amorphous In-Ga-Zn oxide (In:Ga:Zn = 2:1:1), O atom (bonded to 1 In, 1 Ga and 2 Zn at 1.81 to 2.55 Å), defect-free, quenched sample 5 by HSE06 on r2SCAN geometries (remark: such values missed their lab check; a learned potential made the glass) → ¹⁷O C_Q -4.72 MHz
Ti(NMe2)4 adsorbed on Si(100)-(2×1), with one OH and one H on each dimer, and every OH on the same side of the row, molecular adsorbate, areal density 0.85 nm⁻² by r2SCAN+rVV10 → surface distortion energy 0.32 eV, deformation energy of the adsorbate 0.23 eV, interaction energy of adsorbate and substrate frozen in their adsorbed geometries -1.48 eV, change in nonlocal dispersion energy on adsorption -0.60 eV
a free-standing (111) film of 5 cation layers cut from non-polar orthorhombic (Pbcn) HfO2, indexed on a 4.9 × 5.7 × 5.2 Å cell, with 2 H2O taken up on each face per 48 Å² cell by r2SCAN on r2SCAN+rVV10 geometries (remark: the same calculation in r2SCAN+rVV10 missed its lab check) → surface energy per unit area (mean of both faces, relative to the crystal and free H2O at 0 K) 0.25 J/m^2, adsorption energy per H2O relative to the bare film (negative if favorable) -1.864 eV
layer of atomic iodine adsorbed on silicon-terminated TiSi(210) (cell axes ordered b < c < a), surface cell area 0.97 nm² by RPBE//rev-vdW-DF2 (remark: not checked against measurements) → mean formation energy per adsorbate at 1.0 per nm², against I2(g) -1.09 eV, mean formation energy per adsorbate at 3.1 per nm², against I2(g) -1.11 eV, mean formation energy per adsorbate at 4.1 per nm², against I2(g) -1.11 eV, mean formation energy per adsorbate at 5.1 per nm², against I2(g) -1.01 eV, mean formation energy per adsorbate at 6.2 per nm², against I2(g) -0.92 eV, mean formation energy per adsorbate at 7.2 per nm², against I2(g) -0.85 eV
thermally driven ALD of NiSi by alternating exposure of the mixed nickel/silicon-terminated NiSi(111) surface to (cyclopentadienyl)nitrosylnickel and then SiH4, doses: 10 Pa for 2 s then 100 Pa for 10 s, with 5 s purges by a mean-field microkinetic model on optB88-vdW//rev-vdW-DF2 (worse than guessing on published processes) (remark: this model missed its lab check; the model has no sink for the precursor's carbon, so any that stays limits growth; saturation is unsure, as dense layers rebuild the surface; no growth of NiSi, with solid Si3N4 favoured; that may be false, as this functional puts deposition too far uphill; not yet steady) → net growth per cycle of nickel at a deposition temperature of 200 °C 0.012 atoms/nm², net growth per cycle of silicon at a deposition temperature of 200 °C 0.054 atoms/nm²
V_O with 2 added H near the a-HfO2/a-InGaZnO4 interface, 6.3 Å into the a-InGaZnO4 from interface 1 by TASK (remark: one site in one model; a metastable level in HSE06; the glass itself may hold the carrier; the passivant doesn't stay bonded at the defect; includes a wider rearrangement of the stack; the same calculation in HSE06 missed its lab check) → E(+3/+2) − E_V, with E_V of amorphous InGaZnO4 0.33 eV
CH3I adsorbed on Si-terminated tetragonal WSi2(112) by RPBE//rev-vdW-DF2 (remark: the same calculation in rev-vdW-DF2 missed its lab check) → adsorbate binding energy (negative = attractive) -0.01 eV, formation energy taking CH4(g), HI(g) and H2(g) as reference states 0.72 eV
β-SiC, interstitial Na (Na_i), charge +1, defect conc. 1E20 cm-3, w/o free-carrier scattering by HSE06 (partly with r2SCAN force constants) + T-matrix and Boltzmann transport (remark: the same calculation in r2SCAN missed its lab check on dopants that give free carriers; the defect's scattering is probably a little low; may not be converged in the phonon mesh) → lattice thermal conductivity κ_L at 200 K 448 W m⁻¹ K⁻¹, lattice thermal conductivity κ_L at 400 K 216 W m⁻¹ K⁻¹, lattice thermal conductivity κ_L at 600 K 148 W m⁻¹ K⁻¹
an O vacancy in amorphous In-Ga-Zn oxide (In:Ga:Zn = 2:1:2), 161-atom sample no. 5, Fermi level at the conduction band minimum, against ½O2 by DD-PBE0 (remark: a learned potential made the glass; not checked against measurements; corrected for the glass's own relaxation) → formation plus migration energy for long-range diffusion, from the lowest-energy site, charge state +2 3.96 eV
amorphous SiO2, reaction Si-O + HBr → Si-Br + H-O of one molecule with one Si-O bond, at one 1.64 Å bond picked for a low transition state, with the attacked Si bonded to 4 O, and the leaving O to 2 Si at an angle of 128° to the bond by r2SCAN+rVV10 (remark: not checked against measurements; a learned potential made the glass) → energy of the molecular precursor state relative to the gas-phase molecule plus the empty glass -0.34 eV
bare (111) face of copper, reaction AlEt3 → AlEt2* + Et* (AlEt3 = triethylaluminium), 0.88 nm² supercell by optB88-vdW//r2SCAN+rVV10 (remark: r2SCAN+rVV10 missed its lab check on barriers; crowded by its periodic images) → surface reaction barrier starting from the adsorbed state 0.19 eV, ΔE_TS (vs. separated reactants) -0.91 eV
NiSi2 [Fm-3m], (111) slab, outer planes as cut: Si/Si/Ni/Si at depths of 0.0/1.6/2.4/3.1 Å by r2SCAN+rVV10//rev-vdW-DF2 (remark: not checked against measurements) → surface energy per unit area (at mid-range chemical potentials) 1.91 J/m^2